1. the reaction Ir(hfac)(CO)2* → Ir(hfac)(CO)* + CO* on Ir(100), hfac: hexafluoroacetylacetonate: harmonic transition-state theory on optB88-vdW//rev-vdW-DF2 (remark: the same calculation in rev-vdW-DF2 missed its lab check on barriers; the barrier may be too low, as DFT didn't follow the whole path; it probably has a faster way to split) lg(k$_{fwd}$/s⁻¹) at 200 °C 11.4, lg(k$_{fwd}$/s⁻¹) at 300 °C 11.7, lg(k$_{fwd}$/s⁻¹) at 400 °C 11.8, base-10 logarithm of the reactive sticking coefficient at 300 °C 0.0
2. surface reaction CH$_3$C(O)$_2$CHC(CH$_3$)O(ads) → acac(ads) + O(ads) on Rh(100), acac: acetylacetonate: harmonic transition-state theory on optB88-vdW//rev-vdW-DF2 (remark: the same calculation in rev-vdW-DF2 missed its lab check on barriers) lg(k$_{fwd}$/s⁻¹) at 200 °C 10.6, lg(k$_{fwd}$/s⁻¹) at 300 °C 11.1, lg(k$_{fwd}$/s⁻¹) at 400 °C 11.3, log10 of the reverse rate constant in s⁻¹ at 300 °C, per site at unit coverages 4.8
3. loss of SiH$_3$ from adsorbed SiH$_3$CH$_3$, giving CH$_3$* and SiH$_3$*, on Si-terminated NiSi$_2$(111) already carrying 5.2 CH$_2$CHCH$_2$ per nm², cell cross-section 1.15 nm^2: harmonic transition-state theory on RPBE//rev-vdW-DF2 (remark: the surface itself rearranges; the layer has a lower arrangement that the search missed; the barrier may be too high, as the path starts above the reactants' lowest state; the layer rearranges into a higher form than its reference, and a lower one may exist; the search may have missed a lower arrangement of the layer; the reactant is unbound in this method, so this means little) lg(k$_{fwd}$/s⁻¹) at 200 °C -33.2, lg(k$_{fwd}$/s⁻¹) at 300 °C -25.6, lg(k$_{fwd}$/s⁻¹) at 400 °C -20.2
4. reaction H2* + Cl* → HCl* + H* on Al-terminated Al3Ti(110) precovered with 11.4 Cl per nm², cell cross-section 1.4 nm^2: harmonic transition-state theory on r²SCAN+rVV10//rev-vdW-DF2 (remark: the same calculation in rev-vdW-DF2 missed its lab check on clean surfaces' barriers; the surface itself rearranges; an adsorbed state may be short-lived; the layer rearranges into a lower form than its reference; the layer has a lower arrangement that the search missed; the barrier may be far too high, as the path may not begin at the reactant's lowest pose; the layer rearranges into a higher form than its reference, and a lower one may exist; may include a further rebuilding of the surface; a lower path, on which other bonds change too, may exist; a lower path may have been missed) log10 of the forward rate constant in s⁻¹ at 200 °C, per site at unit coverages -16.6, log10 of the forward rate constant in s⁻¹ at 300 °C, per site at unit coverages -12.1, log10 of the forward rate constant in s⁻¹ at 400 °C, per site at unit coverages -9.0